First-principles data

tribarium silicate (space group P-43m, No. 215), Si-site Bi, 1 in 4 | HSE06 hybrid DFT | substitution energy E<sub>sub</sub>: 8.42 eV
RbScTe2 (space group P63/mmc) | HSE06 hybrid DFT | computed bandgap: 1.67 eV
Au<sub>3</sub>Ag<sub>7</sub> (space group C2/m, No. 12) | v2-sregTM | computed bandgap: 0.00 eV
copper(I) telluride (space group C2/m, No. 12), neutral interstitial Cu, 24-atom cell, Cu-rich | HSE06+D3(BJ) (remark: doubtful: it includes the strain energy of another functional's geometry) | E<sub>f</sub>: 0.19 eV
Ti2Co (space group I4/mmm), (101) surface, 11.3 Å film | DFT (PBEsol) | average nearest-neighbor distance ⟨d<sub>NN</sub>⟩: 2.446 Å | film thickness (nucleus to nucleus): 10.23 Å | shortest interatomic contact: 2.303 Å
infinite-layer CaCuO<sub>2</sub>, Ca-site W, 1 in 8 | PBEsol+DMFT | largest lasting magnetic moment of any d shell in the paramagnetic regime: 0.041 μB | maximum instantaneous local moment of a d shell: 0.513 μB
CaCuAl (space group I4/mmm, No. 139) | DFT (PBEsol) | density of states within about 0.2 eV of the Fermi energy: 0.363 states/eV per atom | G<sub>H</sub>: 33.96 GPa | isotropic Young's modulus in the Voigt–Reuss–Hill (VRH) scheme: 83.81 GPa | elastic tensor component C<sub>11</sub>: 111.8 GPa | elastic tensor component C<sub>12</sub>: 24.64 GPa | elastic tensor component C<sub>13</sub>: 27.34 GPa
RbMg<sub>4</sub>Sb<sub>3</sub> (space group P4/mmm, No. 123), neutral Rb vacancy, 32-atom cell, from the pure elements | DFT (PBEsol) | E<sub>f</sub>: 2.62 eV
geikielite (magnesium titanate) (space group R-3, No. 148), Ti-site Lu, 1 in 8 | r2SCAN meta-GGA | net spin magnetisation per cell: 1 μB | largest local spin magnetic moment μ<sub>spin</sub>: 0.117 μB
KSnFI<sub>2</sub> (space group P2<sub>1</sub>/m, No. 11), two-dimensional crystal, 2 layers | rVV10 | electron affinity (EA): 3.13 eV
Bi<sub>2</sub>InSb<sub>3</sub>Te<sub>9</sub> (space group P3m1, No. 156), neutral F interstitial, 45-atom cell | HSE06+D3(BJ) (remark: doubtful) | net spin magnetisation per cell: 1 μB
ZnAl2Se4 (space group P-42m), neutral Al interstitial, 56-atom cell, from the pure elements | r²SCAN+D4 (remark: doubtful: it includes the strain energy of another functional's geometry) | E<sub>f</sub>: 3.42 eV